Simulation summary

| formula | space group | case | theory | remark | result |
|---|---|---|---|---|---|
| Au1 Mg3 Pt2 | P4/mmm | biaxial ε∥ = +1.5%, (110) plane | HSE | - | average DOS within approximately ±0.2 eV of the Fermi level 0.211 states/eV per atom; strain energy 3.399 meV per atom; direction-averaged in-plane stress σip (positive for tension) 2.121 GPa |
| Hg1 In1 Se1 | P-6m2 | in the HgAlSe lattice | GGA-PBEsol | - | average DOS within approximately ±0.2 eV of the Fermi level 0.278 states/eV per atom |
| TaRu2Al3 | P4mm | - | DFT-LDA | - | average DOS within approximately ±0.2 eV of the Fermi level 0.365 states/eV per atom |
| L12 TiAl3 | - | - | r2SCAN+SOC | - | average DOS within approximately ±0.2 eV of the Fermi level 0.556 states/eV per atom; avg. Fermi velocity vF 5.267 10⁵ m/s |
| Si4C3Ge | P-43m | - | r²SCAN | doubtful: the k-mesh, or the interpolation on it, may be too coarse | average DOS within approximately ±0.2 eV of the Fermi level 0.112 states/eV per atom |
| CoInSn4 | P4/mmm | on the lattice of CoAuSn4 | DFT-LDA | doubtful | average DOS within approximately ±0.2 eV of the Fermi level 0.500 states/eV per atom |
| AuSn | Pnma | - | TPSS | - | average DOS within approximately ±0.2 eV of the Fermi level 0.433 states/eV per atom |
| Ag1 Au1 Pt1 Y1 | I-4m2 | +1% uniaxial deformation along [001] | r2SCAN+rVV10 | - | average DOS within approximately ±0.2 eV of the Fermi level 0.360 states/eV per atom; avg. Fermi velocity vF 5.883 10⁵ m/s; strain energy 0.547 meV per atom; tension-positive uniaxial stress 1.011 GPa |
| Cd1 Zn2 Zr1 | P4/mmm | - | HSE | - | average DOS within approximately ±0.2 eV of the Fermi level 0.374 states/eV per atom; avg. Fermi velocity vF 7.262 10⁵ m/s |
| TaSi | Pnma | +1% uniaxial strain along [001], other dimensions held | HSEsol+SOC | - | average DOS within approximately ±0.2 eV of the Fermi level 0.403 states/eV per atom; strain energy 2.085 meV per atom; tension-positive uniaxial stress 4.446 GPa |
| As1 Ge1 Mo1 | P4/nmm | in the NbGeAs lattice | rSCAN | - | average DOS within approximately ±0.2 eV of the Fermi level 0.717 states/eV per atom |
| BaRh2Sn | R-3m | -1.5% uniaxial strain along [0001] | DFT-LDA | - | average DOS within approximately ±0.2 eV of the Fermi level 0.715 states/eV per atom; avg. Fermi velocity vF 4.319 10⁵ m/s |
| Ag1 In1 Mg1 Sn1 | P3m1 | in the MgPdInSn lattice | optB86b-vdW | - | average DOS within approximately ±0.2 eV of the Fermi level 0.311 states/eV per atom; avg. Fermi velocity vF 9.055 10⁵ m/s |
| Ca1 Cu1 | Cmcm | in the CaAu lattice | WC | - | average DOS within approximately ±0.2 eV of the Fermi level 0.542 states/eV per atom; avg. Fermi velocity vF 5.602 10⁵ m/s |
| Ca1 Ge1 Ni1 Sn2 | I4mm | - | r2SCAN+rVV10 | - | average DOS within approximately ±0.2 eV of the Fermi level 0.263 states/eV per atom |
| Al3 Cu1 | P-3m1 | - | optB88-vdW | - | average DOS within approximately ±0.2 eV of the Fermi level 0.303 states/eV per atom; avg. Fermi velocity vF 11.00 10⁵ m/s |